HSE06@PBE gives CdBaOS (Cmcm, No. 63) (with the lattice vectors of BaZnOS) a calculated bandgap of 3.06 eV. SevenNet-l3i5 (machine-learned potential) gives SnCdSi2O6 (C2/c, No. 15) ((001) biaxial strain, ε = -1.2%) a cell volume per atom of 13.1 Å³/atom. DFT (PBE) predicts that Al2GaInO6 (Cm, No. 8) ((010) biaxial strain, ε = +4.5%) (remark: doubtful) has a hole effective mass (harmonic mean over directions) of 4.181 m0. DFT (PBEsol) gives Cd2SiGeO6 (R-3, No. 148) a cell volume per atom of 9.8 Å³/atom.